2,2,6,6-tetramethyl-3,5-heptanedione (enol) adsorbed on bare Mo(110) (1.54 nm² cell) was studied in transition-state theory on rev-vdW-DF2//r2SCAN+rVV10 (remark: this method missed its lab check on desorption), where its Arrhenius activation energy of molecular desorption at 250 °C equals 2.73 eV, its common logarithm of k_des in s⁻¹ for the molecularly adsorbed species leaving intact at 150 °C equals -12.7, its common logarithm of k_des in s⁻¹ for the molecularly adsorbed species leaving intact at 250 °C equals -6.4, its common logarithm of k_des in s⁻¹ for the molecularly adsorbed species leaving intact at 350 °C equals -2.3 and its common logarithm of k_des in s⁻¹ for the molecularly adsorbed species leaving intact at 450 °C equals 0.7.